Calculated properties

orthorhombic Ge3S2Se (Immm, No. 71) | r²SCAN | calculated energy band gap 0.00 eV
monoclinic CuGaSSe (Cc, No. 9), -2.4% (100) biaxial strain | RPBE | calculated energy band gap 0.53 eV [experiment: unstrained CuGaSSe (I-42d): optical gap = 1.92 eV (absorption)]